Computed values

| compound | space group | case | theory | remark | result |
|---|---|---|---|---|---|
| TiSiC2 | P63mc | - | r2SCAN | - | atomic volume 11.7 Å³ per atom |
| MgCd2Zn3S6 | P3m1, No. 156 | - | HSE06 | - | formation enthalpy -0.95 eV/atom |
| Ni4GaAs3 | P-6m2, No. 187 | - | LDA | - | DOS within ~0.2 eV of EF 0.565 states/eV per atom |
| LiBiTi2O6 | Pmm2, No. 25 | - | vdW-DF | doubtful: it includes the strain energy of another functional's geometry | formation enthalpy -2.70 eV/atom |
| Sr2PbS3 | P-3m1, No. 164 | - | PET-OMat-S (machine-learned potential) | - | elastic stiffness coefficient c44 39.28 GPa; Poisson's ratio νH in the Hill approximation 0.241; aggregate compressional wave velocity VP 4.322 km s⁻¹; transverse wave speed cT in a polycrystalline solid 2.525 km s⁻¹; Debye temperature from elastic constants 275.5 K |
| CrMn2Ni | Fm-3m, No. 225 | (001) in-plane biaxial strain of +1.2% | optPBE-vdW | doubtful | atomic volume 12.0 Å³ per atom |
| ZnS | P3m1, No. 156 | (0001) in-plane biaxial strain of +2.4% | r2SCAN | - | strain energy 10.89 meV/atom; mean in-plane stress (negative in compression) 3.592 GPa |
| InAu2ZnGa | P3m1 | - | r2SCAN | - | frequency of the lowest Γ-point optical mode (negative values denote imaginary frequencies) 34.56 1/cm |
| MgCdHg2Te4 | Pm | - | r2SCAN+D3(BJ)-ATM | doubtful | one-third of the trace of the high-frequency dielectric tensor 8.560; static refractive index n(0) averaged over directions 2.926 |
| Pb6S5Te | C2/m, No. 12 | - | LDA | doubtful: it includes the strain energy of another functional's geometry | formation enthalpy -0.53 eV/atom |
| KAuCl2 | C2/m, No. 12 | - | HSE06+BSE | - | binding energy of the lowest Q = 0 exciton 2.326 eV; BSE refractive index at 589 nm 1.752 |
| BaIrH6 | R-3m, No. 166 | - | HSE06 | - | calculated bandgap 0.00 eV |
| Na2CdSTe | P3m1, No. 156 | - | SOGGA | - | Debye temperature from elastic constants 213.4 K |
| T′-La2CuO4 | - | - | PBEsol+DMFT | - | largest local d moment surviving at long times in the paramagnet 0.154 μB; max. instantaneous d moment 0.729 μB; m*/m_band 1.463 |
| In2Ga2P3As | R3m, No. 160 | - | PET-OMAD-S (machine-learned potential) | - | formation enthalpy -0.26 eV/atom |
| SrLaAg2Ga2 | P-3m1 | +1.2% uniaxial strain along [11-20] | PBEsol | - | calculated bandgap 0.00 eV |
| Na2InAsI6 | R3, No. 146 | - | HSE06 | - | frequency of the lowest Γ-point optical mode (negative values denote imaginary frequencies) 25.88 1/cm |
| MgSiPAs | I212121, No. 24 | - | r2SCAN | - | frequency of the lowest Γ-point optical mode (negative values denote imaginary frequencies) 103.7 1/cm |
| Ba6SSe3Te2 | C2/m, No. 12 | - | HSE06 | - | calculated bandgap 2.50 eV |
| BaNiSn2Ge | I4mm | - | WC | - | DOS within ~0.2 eV of EF 0.337 states/eV per atom |
| Ga2InAsSb2 | Imm2 | - | N12 | - | frequency of the lowest Γ-point optical mode (negative values denote imaginary frequencies) 45.61 1/cm |
| Ti2Ag2C | R-3m, No. 166 | - | LDA | - | formation enthalpy -0.43 eV/atom |
| Cs3Li2Cl5 | Imm2, No. 44 | - | optB88-vdW | - | calculated minimum direct band gap 5.168 eV |
| Ca2PdAu | Fm-3m, No. 225 | - | WC | - | DOS within ~0.2 eV of EF 0.474 states/eV per atom; average vF 6.684 10⁵ m/s |
| Zn4STe3 | P3m1, No. 156 | - | PBEsol | - | calculated bandgap 0.41 eV |
| MgCdZn2O4 | I-42m, No. 121 | - | PBEsol | - | calculated minimum direct band gap 0.806 eV |
| TaSi2C3 | P3m1, No. 156 | - | AM05 | - | formation enthalpy 0.02 eV/atom |
| WMo2O8 | P-3m1, No. 164 | - | PBEsol | doubtful: it includes the strain energy of another functional's geometry | formation enthalpy -1.96 eV/atom |
| GdScO2 | R-3m, No. 166 | - | PBEsol | - | total magnetic moment per atom 1.75 μB/atom |
| Rb2YScSe3S | Pm, No. 6 | - | SevenNet-0 (machine-learned potential) | - | formation enthalpy -1.71 eV/atom |
| SrPtWO6 | P312, No. 149 | - | PBEsol | - | atomic volume 14.0 Å³ per atom |
| CaTl2Cl4 | C2/m, No. 12 | - | PBEsol | doubtful: the cells may differ in a second way, such as a distortion that only some of them made, so their differences needn't come from the stated change | static dielectric constant κ 13.5 |